Simulation summary

r²SCAN predicts that Pb2SnCd2Se5 (I4mm, #107) has a ρ_calc of 7.149 g/cm3, an average nearest-neighbor distance ⟨dNN⟩ of 2.817 Å, a lattice parameter along the a axis of 4.251 Å, a length of lattice vector c of 29.63 Å and a ⟨dNN⟩ (Cd site, 6-fold coordination) of 2.947 Å.

PBEsol gives InGa2Al3N6 (P3m1, #156) ((0001)-plane biaxial strain: -1.5%) (remark: doubtful) a static dielectric constant of 10.